Calculated properties

According to PBE, Sn2MnLiS6 (space group #12) has an E_form of -0.6 eV/atom.

At the r2SCAN level, half-Heusler HfCoSb (space group F-43m) shows a bulk modulus B0 of 153 GPa.

According to PBE, Al3ZnPt (space group #156) has a cell volume per atom of 17 A^3/atom.

At the PBE level, calcite-type titanium(III) borate shows a largest atomic magnetic moment of 0.74 μ_B, a magnetization of 0.24 T, an abs((N_↑ − N_↓)/(N_↑ + N_↓)) at EF of 100 % and an E(lowest non-FM order) − E(FM) of 23 meV per magnetic atom.